Simulation summary

formula  system  method  remark  log10 of the forward rate constant in s⁻¹ (200 °C)  log10 of the forward rate constant in s⁻¹ (300 °C)  log10 of the forward rate constant in s⁻¹ (400 °C)  log10 of the backward rate constant in s⁻¹ (300 °C, per site at unit coverages)  log10 of the reaction probability per collision from the gas (300 °C, if the layer doesn't block it)
the reaction CH3OH* → CH3* + OH* on Ir(111) precovered with 2.9 CH2CHCH2 per nm²  1.03 nm² cell  harmonic transition-state theory on rev-vdW-DF2  this method missed its lab check on clean surfaces' barriers; the program warned about an electronic state; a lower path, on which other bonds change too, may exist  -7.7  -4.2  -1.7  -4.6  -15.6